Simulation summary

## HCOOH* dissociation to CHOH* + O* on PF3/Rh(111) with 3.0 PF3 species/nm², 1.01 nm² of surface per periodic cell
harmonic transition-state theory on rev-vdW-DF2 results
remark: this method missed its lab check on clean surfaces' barriers; the barrier may be too high, as the path starts above the reactants' lowest state; any barrier to entering the layer is left out
log10 of the reaction probability per collision from the gas (300 °C, if the layer doesn't block it): -6.5

## the reaction Ir(EtCp)(chd)* → Ir(cyclo[CH2CHCHCHCHCH])(EtCp)* + H* on Ir(211) precovered with 1.6 (EtCp) per nm², 1.82 nm² cell, chd: 1,3-cyclohexadiene
harmonic transition-state theory on RPBE//rev-vdW-DF2 results
remark: may be too fast, as any rise to the separated fragments isn't counted
log10 of the reaction probability per collision from the gas (300 °C, if the layer doesn't block it): -23.7

## reaction Mo((CH3)3CN)2Cl2* → Mo((CH3)3CN)Cl2* + (CH3)3CN* on Mo(110) precovered with 9.1 CO per nm², 1.75 nm² of surface per periodic cell
harmonic transition-state theory on rev-vdW-DF2 results
remark: this method missed its lab check on clean surfaces' barriers; the barrier may be far too high, as the path may not begin at the reactant's lowest pose; the surface itself rearranges; the layer rearranges into a higher form than its reference, and a lower one may exist; any barrier to entering the layer is left out; only an estimate, as no saddle converged; may be too fast, as any rise to the separated fragments isn't counted
log10 of the reaction probability per collision from the gas (300 °C, if the layer doesn't block it): -1.0

## the reaction Al(CH3)2Cl* → Al(CH3)Cl* + CH3* on Al/Sc-terminated Al3Sc(111) precovered with 2.5 (MeCp) per nm², 2.03 nm² cell
harmonic transition-state theory on RPBE//rev-vdW-DF2 results
remark: the surface itself rearranges; the layer rearranges into a higher form than its reference, and a lower one may exist; may include a further rebuilding of the surface; any barrier to entering the layer is left out; may be too fast, as any rise to the separated fragments isn't counted
log10 of the reaction probability per collision from the gas (300 °C, if the layer doesn't block it): -18.1

## the reaction SiHCl3* → SiHCl2* + Cl* on Si-terminated CoSi2(111) precovered with 3.4 acac per nm², 1.49 nm² cell, acac: acetylacetonate
harmonic transition-state theory on RPBE//rev-vdW-DF2 results
remark: the layer has a lower arrangement that the search missed; the barrier may be too high, as the path starts above the reactants' lowest state; counts from the reactant's rearranged layer; the top may be too high, as its layer is in a higher form than the reactant's; the barrier may be too low, as DFT didn't follow the whole path
log10 of the reaction probability per collision from the gas (300 °C, if the layer doesn't block it): -29.1

## N2H4* dissociation to NH2NH* + H* on CH2CHCHCH2/Ru(0001) with 2.0 CH2CHCHCH2 species/nm², 1.02 nm² of surface per periodic cell
harmonic transition-state theory on r2SCAN+rVV10//rev-vdW-DF2 results
remark: the same calculation in rev-vdW-DF2 missed its lab check on clean surfaces' barriers; any barrier to entering the layer is left out
log10 of the reaction probability per collision from the gas (300 °C, if the layer doesn't block it): 0.0

## Br transfer to the surface (MoO2Br2* → MoO2Br* + Br*) on the Si-terminated (112) slab of tetragonal MoSi2 with a preadsorbed H layer of 7.3 atoms nm⁻², 1.24 nm² of surface per periodic cell
harmonic transition-state theory on r2SCAN+rVV10//rev-vdW-DF2 results
remark: the same calculation in rev-vdW-DF2 missed its lab check on clean surfaces' barriers; the saddle has no imaginary mode on a rigid slab; the surface itself rearranges; the layer rearranges into a higher form than its reference, and a lower one may exist; may be too fast, as any rise to the separated fragments isn't counted
log10 of the reaction probability per collision from the gas (300 °C, if the layer doesn't block it): 0.0

## the reaction PtCl2(CO)2* → PtCl(CO)2* + Cl* on Si-terminated PtSi(011) (axes b < a < c) precovered with 15.8 Si per nm², 1.58 nm² cell
harmonic transition-state theory on RPBE//rev-vdW-DF2 results
remark: the barrier may be too high, as the path starts above the reactants' lowest state; the saddle has no imaginary mode on a rigid slab; the search may have missed a lower arrangement of the layer; the saddle is mainly another motion than the bond's breaking; may be too fast, as any rise to the separated fragments isn't counted
log10 of the reaction probability per collision from the gas (300 °C): -7.0

## reaction Co(iPr-dad)2* → Co(iPr-dad)* + iPr-dad* on Co/Si-terminated CoSi(100) precovered with 15.4 Si per nm², 1.56 nm² cell, iPr-dad: 1,4-diisopropyl-1,4-diazabutadiene
harmonic transition-state theory on r2SCAN+rVV10//rev-vdW-DF2 results
remark: the same calculation in rev-vdW-DF2 missed its lab check on clean surfaces' barriers; the barrier may be far too high, as the path may not begin at the reactant's lowest pose; the surface itself rearranges; the energy of spin polarization is rev-vdW-DF2's; the layer is metastable; only an estimate, as no saddle converged; the slab's lower magnetic state isn't used
log10 of the reaction probability per collision from the gas (300 °C): 0.0

## SiH2Cl2* dissociation into SiHCl2* and H* on Si-terminated TaSi2(10-12) with 6.5 preadsorbed I atoms per nm², 1.53 nm² of surface per periodic cell
harmonic transition-state theory on optB88-vdW//rev-vdW-DF2 results
remark: the same calculation in rev-vdW-DF2 missed its lab check on clean surfaces' barriers; the barrier may be too high, as the path starts above the reactants' lowest state; the layer rearranges into a higher form than its reference, and a lower one may exist; the search may have missed a lower arrangement of the layer
log10 of the reaction probability per collision from the gas (300 °C, if the layer doesn't block it): -24.8

## reaction Ni(CH2CHCH2)(Cp)* → Ni(CH2CHCH2)* + (Cp)* on Ni/Si-terminated NiSi(111) precovered with 7.8 Ni per nm², 1.16 nm² of surface per periodic cell
harmonic transition-state theory on rev-vdW-DF2 results
remark: this method missed its lab check on clean surfaces' barriers; only an estimate, as no saddle converged; may be too fast, as any rise to the separated fragments isn't counted
log10 of the reaction probability per collision from the gas (300 °C): 0.0

## the reaction Ru(chd)(CO)3* → Ru(chd)(CO)2* + CO* on Al-terminated RuAl(100) precovered with 4.3 C2H5 per nm², 1.61 nm² cell, chd: 1,3-cyclohexadiene
harmonic transition-state theory on RPBE//rev-vdW-DF2 results
remark: the saddle has no imaginary mode on a rigid slab; DFT didn't follow the whole path; may be too fast, as any rise to the separated fragments isn't counted
log10 of the reaction probability per collision from the gas (300 °C, if the layer doesn't block it): -43.5